At the DD-r2SCAN level, the Ga_Si–C_i center in Si (μ_tot(q = +1) = 0 μB, μ_tot(q = 0) = 1 μB, q = 0 in a metastable atomic configuration) (remark: it has rearranged away from the named sites; from an extrapolated curve; such values missed their lab check) shows a relaxation energy in charge state 0, from the equilibrium geometry of charge state +1 of 0.41 eV.
At the HSE06 hybrid DFT level, Au_i in monoclinic HfO2 (P21/c, monoclinic) (net spin moment: 0 μB for charge +1, 1 μB for charge 0) (remark: one charge is never the lowest (negative U); such values missed their lab check) shows a relaxation energy in charge state +1, from the equilibrium geometry of charge state 0 of 1.16 eV, a HR factor, q = +1, starting at the q = 0 geometry of 31, an effective mode energy in charge state +1, one-dimensional +1/0 configuration coordinate of 32 meV, a relaxation energy in charge state 0, from the equilibrium geometry of charge state +1 of 1.18 eV, a HR factor, q = 0, starting at the q = +1 geometry of 33 and an effective mode energy in charge state 0, one-dimensional +1/0 configuration coordinate of 31 meV.
At the HSE06 hybrid DFT level, Au_Ga in GaP (net spin moment: 1 μB for charge -1, 0 μB for charge -2) (remark: such values missed their lab check) shows a relaxation energy in charge state -1, from the equilibrium geometry of charge state -2 of 0.15 eV, a HR factor, q = -1, starting at the q = -2 geometry of 8.4, an effective mode energy in charge state -1, one-dimensional -1/-2 configuration coordinate of 16 meV, a relaxation energy in charge state -2, from the equilibrium geometry of charge state -1 of 0.15 eV, a HR factor, q = -2, starting at the q = -1 geometry of 8.4 and an effective mode energy in charge state -2, one-dimensional -1/-2 configuration coordinate of 16 meV.
According to HSE06 hybrid DFT, the H_i–O_i center in beta-Si3N4 (μ_tot(q = -2) = 1 μB, μ_tot(q = -3) = 0 μB, q = -3 in a metastable atomic configuration) (remark: one charge is never the lowest (negative U); the pair isn't bound at some charges; from an extrapolated curve; such values missed their lab check) has a relaxation energy in charge state -3, from the equilibrium geometry of charge state -2 of 1.58 eV and a HR factor, q = -3, starting at the q = -2 geometry of 29.
At the HISS level, Au_i in alpha-quartz SiO2 (P3221, trigonal) (net spin moment: 0 μB for charge +1, 1 μB for charge 0) (remark: one charge is never the lowest (negative U); such values missed their lab check) shows a relaxation energy in charge state +1, from the equilibrium geometry of charge state 0 of 1.82 eV, a HR factor, q = +1, starting at the q = 0 geometry of 84, an effective mode energy in charge state +1, one-dimensional +1/0 configuration coordinate of 18 meV, a relaxation energy in charge state 0, from the equilibrium geometry of charge state +1 of 2.10 eV, a HR factor, q = 0, starting at the q = +1 geometry of 120 and an effective mode energy in charge state 0, one-dimensional +1/0 configuration coordinate of 16 meV.
At the HISS level, S_Si in 4H-SiC (P63mc, hexagonal) (quasi-cubic Si site, spin moment 0 μB in charge state +2 and 1 μB in charge state +1) (remark: the same atoms are lower as another defect; such values missed their lab check) shows a relaxation energy in charge state +2, from the equilibrium geometry of charge state +1 of 1.50 eV, a HR factor, q = +2, starting at the q = +1 geometry of 20, an effective mode energy in charge state +2, one-dimensional +2/+1 configuration coordinate of 75 meV, an effective mode energy in charge state +1, one-dimensional +2/+1 configuration coordinate of 48 meV and an emission FWHM at 0 K for hole capture in charge state +1 of 0.53 eV.
According to HSE06 hybrid DFT, Pt_Ga in GaN (net spin moment: 2 μB for charge -1, 1 μB for charge -2) (remark: such values missed their lab check) has a relaxation energy in charge state -1, from the equilibrium geometry of charge state -2 of 0.83 eV, a HR factor, q = -1, starting at the q = -2 geometry of 40, an effective mode energy in charge state -1, one-dimensional -1/-2 configuration coordinate of 18 meV, a relaxation energy in charge state -2, from the equilibrium geometry of charge state -1 of 0.71 eV, a HR factor, q = -2, starting at the q = -1 geometry of 39 and an effective mode energy in charge state -2, one-dimensional -1/-2 configuration coordinate of 15 meV.
At the DD-r2SCAN level, C_i in AlN (μ_tot(q = -1) = 1 μB, μ_tot(q = -2) = 0 μB, q = -1 in a metastable atomic configuration) (remark: such values missed their lab check) shows a relaxation energy in charge state -1, from the equilibrium geometry of charge state -2 of 1.00 eV, a HR factor, q = -1, starting at the q = -2 geometry of 14, an effective mode energy in charge state -1, one-dimensional -1/-2 configuration coordinate of 65 meV, a relaxation energy in charge state -2, from the equilibrium geometry of charge state -1 of 1.02 eV, a HR factor, q = -2, starting at the q = -1 geometry of 14 and an effective mode energy in charge state -2, one-dimensional -1/-2 configuration coordinate of 65 meV.
According to DD-r2SCAN, Rh_i in sapphire (Al2O3) (net spin moment: 1 μB for charge 0, 0 μB for charge -1) (remark: such values missed their lab check) has a relaxation energy in charge state 0, from the equilibrium geometry of charge state -1 of 2.21 eV and a relaxation energy in charge state -1, from the equilibrium geometry of charge state 0 of 1.97 eV.
At the DD-r2SCAN level, S_O in bixbyite In2O3 (net spin moment: 1 μB for charge +1, 0 μB for charge 0) (remark: one charge is never the lowest (negative U); such values missed their lab check) shows a relaxation energy in charge state +1, from the equilibrium geometry of charge state 0 of 0.92 eV, a HR factor, q = +1, starting at the q = 0 geometry of 31, an effective mode energy in charge state +1, one-dimensional +1/0 configuration coordinate of 25 meV, a relaxation energy in charge state 0, from the equilibrium geometry of charge state +1 of 1.43 eV, a HR factor, q = 0, starting at the q = +1 geometry of 43 and an effective mode energy in charge state 0, one-dimensional +1/0 configuration coordinate of 30 meV.
According to r2SCAN meta-GGA, V_Ga in β-Ga2O3 (4-fold O-coordinated Ga site, mean distance 1.84 Å, total magnetic moment 2 μB for q = -1 and 1 μB for q = -2, metastable configuration for q = -2) (remark: one charge is never the lowest (negative U); such values missed their lab check) has a relaxation energy in charge state -1, from the equilibrium geometry of charge state -2 of 0.88 eV, a HR factor, q = -1, starting at the q = -2 geometry of 21, an effective mode energy in charge state -1, one-dimensional -1/-2 configuration coordinate of 33 meV, a relaxation energy in charge state -2, from the equilibrium geometry of charge state -1 of 0.80 eV, a HR factor, q = -2, starting at the q = -1 geometry of 17 and an effective mode energy in charge state -2, one-dimensional -1/-2 configuration coordinate of 36 meV.
At the HISS level, the Ga_Zn–V_O center in monoclinic InGaZnO4 (P2/m, monoclinic) (with an ordered cation distribution, O site with local environment 2 Ga + 2 Zn, mean neighbour distance 1.99 Å, net spin moment 1 μB when the charge is +2 and 0 μB when it is +1, in a metastable geometry when it is +2) (remark: one charge is never the lowest (negative U); the pair isn't bound at some charges; such values missed their lab check) shows a relaxation energy in charge state +2, from the equilibrium geometry of charge state +1 of 1.48 eV, a HR factor, q = +2, starting at the q = +1 geometry of 68, an effective mode energy in charge state +2, one-dimensional +2/+1 configuration coordinate of 19 meV, a relaxation energy in charge state +1, from the equilibrium geometry of charge state +2 of 1.28 eV, a HR factor, q = +1, starting at the q = +2 geometry of 54 and an effective mode energy in charge state +1, one-dimensional +2/+1 configuration coordinate of 20 meV.
At the DD-r2SCAN level, Te_O in monoclinic ZrO2 (P21/c, monoclinic) (O site, CN = 3 (Zr), d_avg = 2.09 Å, M = 0 μB (q = 0), 1 μB (q = -1)) (remark: such values missed their lab check) shows a relaxation energy in charge state 0, from the equilibrium geometry of charge state -1 of 0.92 eV, a HR factor, q = 0, starting at the q = -1 geometry of 21, an effective mode energy in charge state 0, one-dimensional 0/-1 configuration coordinate of 37 meV and an effective mode energy in charge state -1, one-dimensional 0/-1 configuration coordinate of 33 meV.
At the HSE06 hybrid DFT level, Pd_Si in zinc-blende SiGe (F-43m, cubic) (ordered-alloy cell, N↑ − N↓ equivalent to 0 μB with defect charge 0 and 1 μB with defect charge -1) (remark: the same atoms are lower as another defect; the spin is unsure; such values missed their lab check) shows a relaxation energy in charge state 0, from the equilibrium geometry of charge state -1 of 0.16 eV, a HR factor, q = 0, starting at the q = -1 geometry of 15, an effective mode energy in charge state 0, one-dimensional 0/-1 configuration coordinate of 11 meV, a relaxation energy in charge state -1, from the equilibrium geometry of charge state 0 of 0.14 eV, a HR factor, q = -1, starting at the q = 0 geometry of 16 and an effective mode energy in charge state -1, one-dimensional 0/-1 configuration coordinate of 9 meV.
At the HISS level, V_C in diamond (C) (μ_tot(q = 0) = 0 μB, μ_tot(q = -1) = 1 μB, q = -1 in a metastable atomic configuration) (remark: the spin is unsure; may be a broken-symmetry spin state; such values missed their lab check) shows a relaxation energy in charge state 0, from the equilibrium geometry of charge state -1 of 0.13 eV, a HR factor, q = 0, starting at the q = -1 geometry of 1.6, an effective mode energy in charge state 0, one-dimensional 0/-1 configuration coordinate of 84 meV, a relaxation energy in charge state -1, from the equilibrium geometry of charge state 0 of 0.12 eV, a HR factor, q = -1, starting at the q = 0 geometry of 1.5 and an effective mode energy in charge state -1, one-dimensional 0/-1 configuration coordinate of 81 meV.
At the r2SCAN meta-GGA level, a vacancy of Si in HfSiO4 (I41/amd) (net spin 4 μB at charge +2 and 3 μB at charge +1, in a metastable form at charge +1) (remark: the same atoms are lower as another defect; such values missed their lab check) shows a relaxation energy in charge state +1, from the equilibrium geometry of charge state +2 of 1.09 eV.